First-principles data

formula & space group & case & theory & theoretical band gap [eV] & experiment \\
\hline
ScCu2GaO4 & P-3m1, no. 164 & in the unit cell of ScCu2InO4 & PBE0 & 2.40 & - \\
InGaAl2O6 & R3, no. 146 & - & HSE06@PBE & 4.48 & - \\
MnSn2 & I4/mcm, no. 140 & under biaxial strain of -0.75% in the (100) plane & LAK & 0.00 & - \\
SiO2 & Ima2, no. 46 & - & HSE06@PBE & 7.44 & SiO2 (phase not stated): band gap = 8.95 eV \\
SrAg2ZrS4 & Cmm2, no. 35 & - & PBE & 1.11 & - \\
Cs2LiInF6 & Fm-3m & - & HSE06@PBE & 7.42 & - \\
KLiNb2O6 & R32, no. 155 & - & TPSS & 2.04 & - \\
tetragonal PbTiO3 & P4mm, no. 99 & - & PBE0 & 3.94 & - \\